* elementary step *N2H4 → 2 *NH2 on Ru(0001) in the presence of 9.8 preadsorbed NH species per nm², 1.02 nm² surface supercell: RPBE//rev-vdW-DF2 (remark: the layer rearranges into a higher form than its reference, and a lower one may exist; the barrier may be too high, as the path starts above the reactants' lowest state) reverse activation barrier from the separately adsorbed products 1.46 eV